Computed values

At the HSE06+D3(BJ) level, AuFS (C2/m) shows a formation energy of -0.3 eV/atom.

At the PET-OMAD-S (machine-learned potential) level, PbCdSTe (R3m) shows an elastic constant C44 of 11.39 GPa, a highest zone-centre vibration of the computed cell of 219.5 cm⁻¹, a Poisson's ratio (Hill average) of 0.358, a longitudinal speed of sound in a polycrystal of 2.123 km/s, a transverse speed of sound in a polycrystal of 0.999 km/s and an elastic Debye temperature of 105.5 K.